Simulation summary

| compound | space group | system | method | remark | result | experiment |
|---|---|---|---|---|---|---|
| In2Al2BAs4P | Cm | - | PBEsol | - | mean atomic volume 22.1 Å³ per atom | - |
| YPt2GaSi | P4/nmm | - | r²SCAN | - | formation energy per atom -1.16 eV/atom | - |
| 15R-ZnS | R3m | (11-20) surface, 7.6 Å film | r²SCAN | - | VBM depth below vacuum 6.41 eV | ZnS (phase not stated): ionisation energy = 7.5 eV (photothreshold) |
| Hg2STe | I-42d | (1 1 0) surface, 4.4 Å thin film | HSE06 | - | theoretical smallest valence-to-conduction band gap at the same k-point 2.017 eV | - |
| Ti8In | I4/mmm | (0 0 1) surface, 5.9 Å thin film | r²SCAN | - | average distance from each atom to its closest neighbor 2.753 angstrom; slab thickness d between the centres of the outermost atoms 4.083 angstrom; shortest interatomic distance 2.704 angstrom | - |
| Pb2CdS3 | P-3m1 | neutral Cd vacancy, 24-site supercell | r²SCAN | - | average outward displacement of the defect's nearest neighbors 0.223 angstrom; greatest distance moved by any host atom 0.223 angstrom | - |
| SnGeSe4 | P-42c | - | r²SCAN+D3(BJ) | - | directionally averaged hole effective mass (harmonic mean) 0.384 m_e | - |
| CsRb4F5 | C2/m | - | HSE06 | - | theoretical smallest valence-to-conduction band gap at the same k-point 7.529 eV | - |
| MgBeSi2As2P2 | C2 | - | HSE06 | - | mean atomic volume 19.8 Å³ per atom | - |
| Ca2PtAu | Amm2 | neutral Ca vacancy (next to 3 Au and 4 Pt), 24-site supercell, all Δμ = 0 relative to the elemental phases | r²SCAN | - | ΔEf 3.04 eV | - |
| Mg2TiPd9 | P4/mmm | neutral Pd vacancy (site 2 of 4), 48-atom cell | AM05 | - | DOS within ~0.4 eV of EF 0.827 states/eV per atom | - |
| Li2FeSiO4 | Pmn21 | Cu substituting for Fe, 1 in 4 | r²SCAN0 | doubtful | theoretical widest gap in the density of states around EF 1.641 eV | - |
| LaSnSe | P4/nmm | neutral La vacancy, 24-site supercell | HSEsol | - | DOS within ~0.4 eV of EF 0.401 states/eV per atom | - |
| Ti2IrRhCo2Al2 | P-4m2 | neutral antisite Al on the Co sublattice (site 1 of 2), 32-site supercell, all Δμ = 0 relative to the elemental phases | r²SCAN | - | ΔEf 0.66 eV | - |
| Na2Cu2CrTe4 | C2/m | (0 1 0) surface, 5.9 Å thin film | r²SCAN | - | total magnetic moment per atom 0.37 μB/atom | - |
| Nb2CrMn3Ru6 | C2/m | - | HSE06 | doubtful: it includes the strain energy of another functional's geometry | formation energy per atom -0.21 eV/atom | - |